Simulation summary

Within DFT-LDA, the (001) surface of Sc2GaSn3 (space group I41/amd) (15.1 Å film) is found to have a work function of 4.4 eV.

Within DFT (PBEsol), the (1 0 0) facet of orthorhombic CaAg₂SiSe₄ (space group I222) (10.6 Å thick film) is found to have an ionization potential of 5.1 eV.

Neutral interstitial H in tetragonal Zr₂TiC₃ (space group I4/mmm) (30-atom cell, chemical potentials of the pure elements) was studied in r2SCAN meta-GGA, where its defect formation energy equals 0.5 eV.

Within r2SCAN meta-GGA, a neutral Se-on-Sn antisite in tetragonal LaSnSe (space group P4/nmm) (24-atom cell, chemical potentials of the pure elements) (remark: doubtful) is found to have a defect formation energy of -1.1 eV.